{"compound": "gaseous Cu(SiH3)(dmap)", "system": "dmap: 1-dimethylamino-2-propoxide", "method": "ωB97X-D3(BJ)", "dipole moment [D]": 4.93}
{"compound": "alpha-aluminium oxide", "space_group": "R-3c", "system": "osmium-for-aluminum substitution (Os(Al)), μ_tot(q = -4) = 1 μB, μ_tot(q = -5) = 2 μB, q = -4 in a metastable atomic configuration", "method": "r2SCAN + one-dimensional multiphonon theory with HSE06 coupling", "remark": "one charge is never the lowest (negative U); the same atoms are lower as another defect; an unsure charge correction; the repulsion is overstated; such values missed their lab check badly, and real capture can be far faster", "direct multiphonon capture cross-section at 300 K (electron capture at charge -4) [cm²]": 6.9e-23}
{"compound": "antipolar orthorhombic (Pbca) Hf0.5Zr0.5O2 with Mn on 9.38% of the cation sites and compensating vacancies on 4.69% of the O sites", "system": "stress-free, one quasi-random Zr15Hf14Mn3O61 cell", "method": "DFT (PBEsol)", "remark": "not checked against measurements", "shortest edge of the pseudocubic cell [Å]": 5.026, "middle edge of the pseudocubic cell [Å]": 5.083, "longest edge of the pseudocubic cell [Å]": 5.180}
{"compound": "o-hafnium dioxide", "space_group": "Pca2₁", "system": "tungsten-for-hafnium substitution (W(Hf)), Δμi = 0 for all elements, relative to the elemental phases", "method": "rev-vdW-DF2 with HSE06 band edges", "remark": "not checked against measurements", "formation energy with Fermi level in mid gap [eV]": 5.56, "most stable charge with Fermi level in mid gap [e]": 2}